Simulation summary

DFT-r2SCAN gives an O atom (bonded to 4 In; 3.39 Å from the defect) at interstitial H (charge -1; as H on metal; nearest metals In at 1.8 Å, In at 2.0 Å, In at 2.2 Å, In at 3.0 Å and In at 3.4 Å) in a-In₂O₃ (remark: such values missed their lab check; a learned potential made the glass; usually not the lowest form at this charge; includes a lasting rearrangement of the glass; the sign means little, as η is near 1) a ¹⁷O quadrupolar coupling constant C_Q of 2.16 MHz and an asymmetry parameter of the nuclear quadrupole interaction of 0.92.

HSE06 on r2SCAN geometries gives an O atom (of a hydroxyl; neighbours Zn at 1.94 Å (which has 4 O), In at 2.09 Å (5 O); H at 0.972 Å; 0.97 Å from the defect) at interstitial H (charge +1; as a hydroxyl; nearest metals In at 2.6 Å, Ga at 2.7 Å, Zn at 2.7 Å, Zn at 2.8 Å and Ga at 3.0 Å) in a-InGaZnO₄ (remark: such values missed their lab check; a learned potential made the glass) a ¹⁷O quadrupolar coupling constant C_Q of -6.38 MHz and an asymmetry parameter of the nuclear quadrupole interaction of 0.70.

HSE06 on r2SCAN geometries predicts that an O atom (bonded to 3 Ga; 2.79 Å from the defect) at an O vacancy holding one H (charge +1; as H on metal; the missing O was bonded to 1 In and 2 Ga; nearest metals Ga at 1.8 Å, In at 2.0 Å, Ga at 2.7 Å, Ga at 3.0 Å and In at 3.2 Å) in amorphous indium gallium oxide with an atomic In:Ga ratio of 1:1 (remark: such values missed their lab check; a learned potential made the glass) has a ¹⁷O quadrupolar coupling constant C_Q of 6.30 MHz.

HSE06 on r2SCAN geometries gives an O atom (bonded to 3 Ga; 2.00 Å from the defect) at interstitial H (charge -1; as a hydroxyl; nearest metals Ga at 2.6 Å, Ga at 2.6 Å, Ga at 2.8 Å, Ga at 2.9 Å and Ga at 3.1 Å) in a-Ga₂O₃ (remark: such values missed their lab check; a learned potential made the glass; metals trap two of the electrons, and in HSE06 such forms are almost never as stable as charge +1; includes a lasting rearrangement of the glass) a ¹⁷O quadrupolar coupling constant C_Q of 3.71 MHz.